formula	space group	case	experimental value	functional	remark	E_form [eV atom⁻¹]
Mo2SSe3	Pm	-	-	r2SCAN+rVV10	-	-0.71
cesium hexabromotantalate(V)	R3̄, no. 148	-	-	DFT (r2SCAN)	-	-1.50
Hg3SSe2	P3m1	-	-	PET-OMAD-S+D3(BJ) (machine-learned potential)	-	-0.16
CuNiPtSc	Pmmm, no. 47	-	-	PET-OMat-S (machine-learned potential)	-	-0.64
Mn₆SnZn	Pm, no. 6	-	-	DFT (PBEsol)	-	0.15
CoInNi₂Sb	P6̄m2, no. 187	-	-	DFT (PBEsol)	-	-0.10
Sc4BiSe3	I4/mmm	-	-	hybrid DFT (HSE06)	-	-1.47
GeSc₂Te	I4̄2d, no. 122	-	-	DFT (PBEsol)	-	-0.47
FeMn₂Pt₉	P3̄m1, no. 164	-	-	rVV10	doubtful: it includes the strain energy of another functional's geometry	-0.24
Mn2PbAl	P4/mmm	-	-	DFT (PBEsol)	doubtful: the cells may differ in a second way, such as a distortion that only some of them made, so their differences needn't come from the stated change	0.30
MgAu2GeSe4	I-42m	-	-	rSCAN	doubtful: it includes the strain energy of another functional's geometry	-0.39
yttrium oxide	Pbcn, no. 60	-	Y2O3 (cubic, Ia-3): formation enthalpy = -455.4 kcal/mol (298 K)	SevenNet-0 (machine-learned potential)	-	-3.53
Al₄Ni₃Ru	P4/mmm, no. 123	-	-	rMS-RPBEl	-	-0.72
GaAl4N5	I4/m	-	-	DFT (PBEsol)	-	-1.15
rhombohedral double perovskite La₂MnNiO₆	-	-	-	hybrid DFT (HSE06)	-	-2.69
CdIrLi2	I4/mmm	-	-	DFT (PBEsol)	-	-0.03
Ag2HgSiSe3Te	Cm	-	-	DFT (PBEsol)	-	-0.18
AgKO₂Zn	C2/m, no. 12	-	-	DFT (PBEsol)	-	-0.93
Fe₇InN₂	Fm3̄m, no. 225	-	-	DFT-LDA	doubtful: it includes the strain energy of another functional's geometry	-0.23
LaOSc	P4/nmm, no. 129	-	-	DFT (PBEsol)	-	-1.75
PdSi₄	Ccce, no. 68	-	-	DFT-LDA	doubtful: it includes the strain energy of another functional's geometry	-0.07
HfPt₄Sb₄Ti₂	Aem2, no. 39	-	-	TPSS	doubtful: it includes the strain energy of another functional's geometry	-0.71
Mn2CrTe6	C2/m	-	-	r2SCAN+rVV10	doubtful: it includes the strain energy of another functional's geometry	-0.40
GeIn₄Sc₅	P4/mmm, no. 123	-	-	OFR2	doubtful: it includes the strain energy of another functional's geometry	-0.52
In4As3Sb	P-4m2	-	-	rSCAN	-	-0.34
C₂HfNb	P4/mmm, no. 123	-	-	r2SCAN+rVV10	-	-0.96
Au₈In	I4/mmm, no. 139	-	-	hybrid DFT (HSE06)	doubtful: it includes the strain energy of another functional's geometry	-0.07
Ta5VPt2	P-4m2	spins ferromagnetic	-	DFT (PBEsol)	-	-0.41
As₂Ga₃InSb₂	P3m1, no. 156	-	-	PBEsol+D3	-	-0.13
CoLaSSb	R3̄m, no. 166	-	-	DFT (r2SCAN)	-	-0.99
CoFe₂Ni₅	Cmmm, no. 65	-	-	DFT (PBEsol)	-	-0.05
Ga₃HgIr₄	P4/mmm, no. 123	-	-	DFT (r2SCAN)	-	-0.15